CH₂CHCH₂-precovered Mo(110) (2.7 CH₂CHCH₂ per nm²) with adsorbed COOH, 1.12 nm² cell by rev-vdW-DF2 → d_min(O–Mo), adsorbate O to surface Mo 2.15 Å, d_min(C–Mo), adsorbate C to surface Mo 2.12 Å, longest oxygen-carbon bond length in the adsorbate 1.39 Å, O–H bond length in the adsorbate 0.98 Å